rev-vdW-DF2 predicts that MoO(OH)Br2* + H* -> MoOBr2* + H2O* on Mo/Si-terminated tetragonal MoSi2 (110) (remark: the saddle is only one stage's, and another may be higher; DFT didn't follow the whole path) has a Mo-O distance in the transition state (breaking bond) of 2.18 Å, a O-H distance in the transition state (forming bond) of 1.28 Å, a magnitude of the transition state's imaginary frequency (rigid slab) of 1299 cm-1, a net Bader charge on the adsorbate in the transition state of -0.78 e and a zero-point correction to the forward barrier of -0.01 eV. rev-vdW-DF2 predicts that the reaction MoOBr* → MoBr* + O* on Mo/N-terminated β-Mo2N(001) has a Mo-O distance in the transition state (breaking bond) of 3.12 Å, a magnitude of the transition state's imaginary frequency (rigid slab) of 30 cm-1, a net Bader charge on the adsorbate in the transition state of -0.87 e and a zero-point correction to the forward barrier of -0.02 eV. rev-vdW-DF2 predicts that the reaction Mo(acac)3* + O* → Mo(acac)2* + CH3C(O)2CHC(CH3)O* on Mo(110) precovered with 6.8 O per nm² (1.75 nm² cell, acac: acetylacetonate) (remark: a lower path, on which other bonds change too, may exist) has a Mo-O distance in the transition state (breaking bond) of 2.84 Å, a C-O distance in the transition state (forming bond) of 1.46 Å, a magnitude of the transition state's imaginary frequency (rigid slab) of 86 cm-1, a net Bader charge on the adsorbate in the transition state of -2.45 e and a zero-point correction to the forward barrier of -0.01 eV.